First-principles data

Compound  System  Method  Result
product complex of the gas-phase protolysis Sc(MeCp)3 + CH3OH → Sc(CH3O)(MeCp)2 + MeCpH  singlet; MeCpH: 1-methylcyclopentadiene  ωB97X-D3(BJ)  distance between the Sc and C atoms whose bond is broken in the reaction 2.90 Å; Mayer bond order of the Sc–C bond broken in the reaction 0.27; distance between the H and O atoms whose bond is broken in the reaction 2.64 Å; Mayer bond order of the H–O bond broken in the reaction 0.00; Sc-O internuclear distance for the bond formed in going from reactants to products 1.92 Å; Mayer bond order of the new Sc–O bond made by the reaction 0.85
gaseous Sc(iPr)Cl2  name: dichloro(isopropyl)scandium  ωB97X-D3(BJ)  central atom–ligand distance d(Sc–C) 2.111 Å; central atom–ligand distance d(Sc–Cl) 2.306 Å; smallest carbon–scandium–chlorine angle 114 °; θ_max(C–Sc–Cl) 116 °; Cl–Sc–Cl angle 129 °
intermediate of the gas-phase ligand exchange ScCp2Cl + AlH3 → ScHCpCl + AlH2Cp  S = 0, new bonds formed and old bonds not yet broken  ωB97X-D3(BJ)  distance between the Sc and C atoms whose bond is broken in the reaction 2.48 Å; Mayer bond order of the Sc–C bond broken in the reaction 1.42; distance between the Al and H atoms whose bond is broken in the reaction 1.64 Å; Mayer bond order of the Al–H bond broken in the reaction 0.59; Sc-H internuclear distance for the bond formed in going from reactants to products 1.96 Å; Mayer bond order of the new Sc–H bond made by the reaction 0.36